Simulation summary

At the ωB97M-V//ωB97X-D3(BJ) level, the gas-phase fragmentation [Mo(CO)₅(OH₂)]⁺ → [Mo(CO)₅]⁺ + H₂O (remark: not checked against measurements; far from the other functionals) shows a dissociation energy at 0 K of 1.46 eV. According to ωB97M-V//ωB97X-D3(BJ), the gas-phase dissociation AlHCl2⁻ → AlHCl⁻ + Cl (remark: not checked against measurements) has a dissociation energy at 0 K of 4.29 eV. At the ωB97M-V//ωB97X-D3(BJ) level, the gas-phase dissociation Ta(NtBu)(NMe2)⁺ → Ta(NMe2) + NtBu⁺ (rearranged) (remark: not checked against measurements) shows a dissociation energy at 0 K of 5.65 eV. According to ωB97M-V//ωB97X-D3(BJ), the gas-phase dissociation WCl5(PMe3)⁺ → WCl5⁺ + PMe3 (remark: not checked against measurements; far from the other functionals) has a dissociation energy at 0 K of 2.38 eV. According to ωB97M-V//ωB97X-D3(BJ), the gas-phase dissociation Ta(NtBu)Cl⁻ → TaCl + NtBu⁻ (remark: not checked against measurements; includes a large, rough spin-orbit shift; a ground state's spin is unsure) has a dissociation energy at 0 K of 7.25 eV. At the ωB97M-V//ωB97X-D3(BJ) level, the gas-phase dissociation SnF3Br⁻ → SnF2Br⁻ + F (remark: not checked against measurements) shows a dissociation energy at 0 K of 3.03 eV. According to ωB97M-V//ωB97X-D3(BJ), the gas-phase fragmentation [CF₃COOH]⁺ → [CF₃]⁺ + HOCO (parent molecule: trifluoroacetic acid) (remark: not checked against measurements) has a dissociation energy at 0 K of 1.45 eV. According to ωB97M-V//ωB97X-D3(BJ), the gas-phase dissociation HfCl3(OPh)⁺ → HfCl3 + OPh⁺ (remark: not checked against measurements) has a dissociation energy at 0 K of 4.68 eV.